r²SCAN+rVV10 gives cristobalite-type boron arsenate a net magnetization of 0.00 μB/atom.
r2SCAN predicts that silicon disulfide [I2_12_12_1] has a net magnetization of 0.00 μB/atom.
r²SCAN+rVV10 predicts that RhNiBa3 [R3m] has an average volume per atom of 38.8 Å³/atom.
r²SCAN+rVV10 predicts that TiLaNaO4 [P4/nmm] has an average volume per atom of 13.1 Å³/atom.
r²SCAN+rVV10 predicts that HfGe2N4 [P-3m1] has a heat of formation of -0.73 eV per atom.
PBE predicts that the ZnBa(1 1 1) surface [Pm-3m] has a work function of 2.51 eV.
r2SCAN gives ReNaN2 [P-6m2] an average volume per atom of 10.5 Å³/atom.
PBE gives the C15 Mg2Th(2 1 1) surface a surface energy per unit area of 0.97 J m⁻².
Our DFT code (PBEsol) predicts that Si: silicon with 1 F and 1 Sn added, and 3 Si removed, in charge state −1, structure b63c07 has a ΔE vs. initial structure of -0.99 eV.
r2SCAN gives H at an interstitial site in Al20Ti2Ba [Fd-3m] an Eb of one added H atom of -0.21 eV, a ΔV_rel(H_i) of 3.6 Å³ and a change in total magnetic moment of the cell on adding one H atom of 0.00 μB.
r²SCAN+rVV10 gives Hf2Bi [C2/m] (no spin) an average volume per atom of 23.4 Å³/atom.
r2SCAN gives PbTlZr2N [P3m1] a heat of formation of -0.75 eV per atom.
r²SCAN+rVV10 gives CeIr [Cmcm] an average volume per atom of 21.5 Å³/atom.
PBE gives the PtBa2(0 1 0) surface [Cmcm] a work function of 2.33 eV.
VASP (PBE) predicts that 3C-SiC:NV⁻ with back Sn+Sn+Sn at an applied strain of (−0.3, −0.3, −2)% has a zero-field splitting parameter D of 1540 MHz, an a_iso(¹³C) at C1 of 64.9 MHz and an anisotropic HFCC b of ¹³C at C1 of 20.8 MHz.
PBEsol predicts that a junction with 3 atomic layers of AlP sandwiched between Rh and Ge(110) has a log₁₀ of the areal density of midgap states of 13.43 per eV and cm² and a work of separation per unit area of 2.03 J m⁻².